Simulation summary

## La<sub>2</sub>ZnVO<sub>6</sub>(11-20) surface (#148), 8.4 Å film
r²SCAN+D3(BJ) results
remark: doubtful: the result may have an error that comes from the set-up or the analysis
maximum local spin moment: 0.813 μ_B

## CaCr<sub>2</sub>O<sub>6</sub> (#12)
BLYP results
maximum local spin moment: 0.959 μ_B